{"compound": "a-InGaZnO₄ obtained at a quenching rate of 270 K ps⁻¹", "system": "O atom (neighbours Ga at 1.84 Å (which has 4 O), Zn at 1.99 Å (4 O), Zn at 2.04 Å (4 O); 1.84 Å from the defect) at an O vacancy holding one H (charge +1; as H on metal; the missing O was bonded to 1 In and 2 Zn; nearest metals Zn at 1.8 Å, In at 2.2 Å, Zn at 2.3 Å, In at 2.8 Å and Ga at 3.1 Å)", "method": "HSE06 on r²SCAN geometries", "remark": "such values missed their lab check; a learned potential made the glass; includes a lasting rearrangement of the glass; the sign means little, as η is near 1", "NQCC C_Q for ¹⁷O [MHz]": 2.75, "EFG asymmetry parameter η": 0.92}